Simulation summary

Within SCAN, YLuO3 (space group P6_3/mmc) is found to have a CBM effective mass of 0.40 mₑ.
Within DFT-PBEsol, Cd2SSe (space group Cm) is found to have a CBM effective mass of 0.08 mₑ.
Within mBJ, NaLiNb2O6 (space group R3) (+3.6% biaxial strain in the (0001) plane, other dimensions held) is found to have a CBM effective mass of 1.63 mₑ.
TiSiO4 (space group Cmmm) was studied in DFT-PBEsol, where its CBM effective mass equals 0.83 mₑ.
Within DFT (r2SCAN), B2O3 (space group R-3c) (+1% biaxial strain in the (0001) plane) is found to have a CBM effective mass of 0.66 mₑ.
PbRb2O3 (space group Cmcm) was studied in DFT-PBEsol, where its CBM effective mass equals 0.42 mₑ.
Mo2SSe3 (space group P-3m1) (+1.5% biaxial strain in the (0001) plane, other dimensions held) was studied in GFN1-xTB (tight binding) (remark: doubtful: it relaxed to a cell whose proportions differ from the given one's by over 8%), where its CBM effective mass equals 0.95 mₑ.
Within DFT-PBE, Ge3Si3N8 (space group R3) (+0.5% uniaxial strain along [0001]) is found to have a CBM effective mass of 0.33 mₑ.
Within DFT (LDA), Al4As3Sb (space group Pmm2) (remark: doubtful) is found to have a CBM effective mass of 0.24 mₑ.
Sn2SbS2Cl3 (space group Cmc21) was studied in DFT-PBE, where its CBM effective mass equals 0.44 mₑ.
Within DFT (LDA), Cd3SSe2 (space group Imm2) is found to have a CBM effective mass of 0.05 mₑ.
Within DFT-PBE, Al3PAs2 (space group Imm2) (remark: doubtful) is found to have a CBM effective mass of 0.32 mₑ.